Calculated properties

DFT (r2SCAN) gives Zr12PdZn3 (space group #123) a formation energy per atom of -0.13 eV atom⁻¹. DFT (r2SCAN) predicts that Ti2Pd3Cu4 (space group #12) has an interband ε_2 averaged over 800–2500 nm of 30. DFT (r2SCAN) predicts that HoMg2 (space group P63/mmc) has a Ho 5d projected DOS at the Fermi level (states/eV per Ho atom) of 1.68. r2SCAN+rVV10 predicts that C7H8N2O3S (space group #2) has a hole effective mass m_h* at 8° to the [111] axis of 20 m_0 and a hole effective mass m_h* at 13° to the [1−10] axis of 27 m_0.